* monoclinic Ce3ZrO8 (space group C2/c): SevenNet-0+D3(BJ) (machine-learned potential) energy relative to the P4/mmm structure -7.55 meV/atom
* cubic Ca2ZrTiO6 (space group Fm-3m): rSCAN (remark: doubtful: it includes the strain energy of another functional's geometry) energy relative to the P4/mmm structure -17.18 meV/atom
* tetragonal Sr2ZrTiO6 (space group P4mm): DFT (PBE) (remark: doubtful: it includes the strain energy of another functional's geometry) energy relative to the P4/mmm structure 1.54 meV/atom
* BiSb (space group Fm-3m): PET-OMat-S (machine-learned potential) energy relative to the P4/mmm structure -14.86 meV/atom
* tetragonal Sr2SnTiO6 (space group I4/m): DFT (PBEsol) energy relative to the P4/mmm structure -25.39 meV/atom
* tetragonal NaBiS2 (space group I41/amd): r2SCAN meta-GGA energy relative to the P4/mmm structure -70.76 meV/atom
* rhombohedral NaPb (space group R-3m): optB88-vdW (remark: doubtful) energy relative to the P4/mmm structure 56.59 meV/atom
* cubic NiFe (space group Pm-3m): r2SCAN meta-GGA (remark: doubtful: it includes the strain energy of another functional's geometry) energy relative to the P4/mmm structure 114.3 meV/atom
* zinc-blende InSb (space group F-43m): optB88-vdW energy relative to the P4/mmm structure -190.8 meV/atom
* tetragonal Sr2HfSnO6 (space group I4/m): DFT (PBEsol) energy relative to the P4/mmm structure -40.24 meV/atom
* tetragonal Ba2ZrTiO6 (space group P4/mmm), started as Pmm2: DFT (PBE) energy relative to the P4/mmm structure 0.00 meV/atom
* tetragonal Sr2HfTiO6 (space group I4/m): SevenNet-0 (machine-learned potential) energy relative to the P4/mmm structure -19.91 meV/atom
* tetragonal AgZn (space group P4/mmm), started as Cmmm: MACE-MPA-0 (machine-learned potential) energy relative to the P4/mmm structure 0.00 meV/atom
* NiPt (space group Pm-3m): EAM (force field) energy relative to the P4/mmm structure 31.72 meV/atom
* tetragonal Pb2ZrNbO6 (space group P4mm): AM05 (remark: doubtful: it includes the strain energy of another functional's geometry) energy relative to the P4/mmm structure -11.89 meV/atom
* CaPbHf2O6 (space group Amm2): DFT (PBE) (remark: doubtful: it includes the strain energy of another functional's geometry) energy relative to the P4/mmm structure -31.84 meV/atom
* tetragonal Sr2PbNbO6 (space group P4mm): MACE-MPA-0 (machine-learned potential) energy relative to the P4/mmm structure -59.15 meV/atom
* rhombohedral Pb2ZrSnO6 (space group R3m): DFT (PBEsol) (remark: doubtful: it includes the strain energy of another functional's geometry) energy relative to the P4/mmm structure -45.09 meV/atom
* Ba2SnTiO6 (space group P4mm): DFT (PBEsol) (remark: doubtful: it includes the strain energy of another functional's geometry) energy relative to the P4/mmm structure -11.13 meV/atom
* cubic RuIr (space group Pm-3m): AM05 (remark: doubtful: it includes the strain energy of another functional's geometry) energy relative to the P4/mmm structure 693.6 meV/atom
* cubic TiW (space group Pm-3m): PW91 (remark: doubtful: it includes the strain energy of another functional's geometry) energy relative to the P4/mmm structure -56.57 meV/atom
* B2 PtMn: SevenNet-l3i5 (machine-learned potential) (remark: not the ground state) energy relative to the P4/mmm structure 6.87 meV/atom
* LiInO2 (space group P63/mmc): r2SCAN meta-GGA energy relative to the P4/mmm structure -277.5 meV/atom
* rhombohedral ordered Mg0.75Zn0.25O (space group R-3m): WC (remark: doubtful: it includes the strain energy of another functional's geometry) energy relative to the P4/mmm structure 2.52 meV/atom
* Ba2FeSnO6 (space group Pmmm): r2SCAN meta-GGA (remark: doubtful: it includes the strain energy of another functional's geometry) energy relative to the P4/mmm structure -4.85 meV/atom
* tetragonal Pb2ZrTiO6 (space group P4/mmm), started as Cmmm: r2SCAN meta-GGA energy relative to the P4/mmm structure 0.00 meV/atom
* Pb2SnHfO6 (space group P4mm): DFT (PBEsol) energy relative to the P4/mmm structure -23.57 meV/atom, hole mass (harmonic mean over directions) 0.667 m_e
* L11 NiCu (space group R-3m): WC (remark: doubtful: it includes the strain energy of another functional's geometry) energy relative to the P4/mmm structure -37.48 meV/atom
* cubic CaSrSn2O6 (space group Fm-3m): r2SCAN+D3(BJ) (remark: doubtful: it includes the strain energy of another functional's geometry) energy relative to the P4/mmm structure 1.46 meV/atom
* gamma-FeSi2: r2SCAN meta-GGA (remark: doubtful: it includes the strain energy of another functional's geometry) energy relative to the P4/mmm structure 117.7 meV/atom
* tetragonal Ba2ZrHfO6 (space group P4/mmm), started as Pmmm: DFT (PBE) energy relative to the P4/mmm structure 0.00 meV/atom
* Pb2SnTiO6 (space group R3m): PBE+U (remark: doubtful: it includes the strain energy of another functional's geometry) energy relative to the P4/mmm structure -22.95 meV/atom